Simulation summary

When breakdown of Co(C2H5)Cl already adsorbed on cobalt (0001) into CoCl* and C2H5* is calculated with rev-vdW-DF2, the Co-C bond length in the transition state (breaking bond) is 2.75 Å, the magnitude of the TS imaginary frequency with the slab atoms held fixed is 146 cm⁻¹, the net atomic Bader charges summed over the adsorbate in the transition state is -0.46 e and the zero-point energy correction to the forward activation energy is -0.03 eV.
When the reaction Co(CO)(NO)* → Co(NO)* + CO* on Co/Si-terminated CoSi(100) precovered with 15.4 Si per nm² (1.17 nm² cell) is calculated with rev-vdW-DF2, the Co-C bond length in the transition state (breaking bond) is 2.52 Å, the magnitude of the TS imaginary frequency with the slab atoms held fixed is 167 cm⁻¹, the net atomic Bader charges summed over the adsorbate in the transition state is -0.51 e and the zero-point energy correction to the forward activation energy is -0.05 eV.